Calculated properties

K3AuSe2 [R-3c], neutral antisite Se on the Au sublattice (Se_Au), 24-atom supercell by AM05 -> net spin magnetization integrated over the cell 1.001 μB, maximum spin magnetic moment on a single atom 0.204 μB
TiRu4Al3 [I4/mmm], neutral Al vacancy (V_Al) (site 1 of 2), 32-atom supercell by mBEEF -> average DOS within approximately ±0.4 eV of the Fermi level 0.779 states/eV per atom
Pd8In [I4/mmm] by DFT-LDA -> average DOS within approximately ±0.2 eV of the Fermi level 1.188 states/eV per atom
ordered In0.375Ga0.625Se0.75S0.25 [P3m1], neutral Ga vacancy (V_Ga) (site 5 of 5), 48-atom supercell by HSE06+D3(BJ) -> theoretical width of the largest electronic gap close to EF 0.463 eV, theoretical HOMO-LUMO gap 0.000 eV
Heusler MgNi2In [Fm-3m], (110) surface, 6.5 Å film by r2SCAN meta-GGA -> surface energy per unit area 1.29 J m⁻²
Y3Ge2(100) [P4/mbm], t_film = 7.5 Å by HSE06 hybrid DFT (remark: doubtful: it includes the strain energy of another functional's geometry) -> surface energy per unit area 1.31 J m⁻²
MgNi2Si2(100) [I4/mmm], t_film = 5.7 Å by HSE06 hybrid DFT -> E_vac − EF 4.48 eV
NaCuZr2F11 [P-1], neutral F vacancy (V_F) (site 1 of 6), 30-atom supercell by r2SCAN+rVV10 (remark: doubtful) -> net spin magnetization integrated over the cell 0.386 μB, maximum spin magnetic moment on a single atom 0.597 μB
Ti2NbRu6Al3 [P-3m1] by HSEsol -> average DOS within approximately ±0.4 eV of the Fermi level 0.541 states/eV per atom
IrNiCu4 [P4/mmm], (110) surface, 9.2 Å film by HSE06 hybrid DFT -> theoretical Eg 0.00 eV
PtGeSb(001) [P2_1/c], t_film = 5.8 Å by HSE06 hybrid DFT (remark: doubtful) -> E_vac − EF 4.44 eV
LaCo2 [Fd-3m], Fe incorporated on the Co sublattice (Fe_Co), on 1 of 16 sublattice sites by GGA-PBEsol -> maximum spin magnetic moment on a single atom 2.074 μB
Pd4Cu3Sn2 [C2/m] by GGA-PBEsol -> volume per atom 14.7 Å3/atom
cubic aluminium phosphide by optB88-vdW -> GH 46.72 GPa, isotropic Young's modulus in the Voigt–Reuss–Hill (VRH) scheme 117.3 GPa, stiffness matrix element C11 121.8 GPa, stiffness matrix element C12 58.81 GPa, stiffness matrix element C44 60.85 GPa, Hill-averaged Poisson ratio 0.255
barium copper sulfide fluoride(100) [P4/nmm], t_film = 12.1 Å by GGA-PBEsol -> surface energy per unit area 0.49 J m⁻²
NiSeS [P2_13], Co incorporated on the Ni sublattice (Co_Ni), on 1 of 8 sublattice sites by PET-OMat-S (machine-learned potential) -> substitutional energy -0.22 eV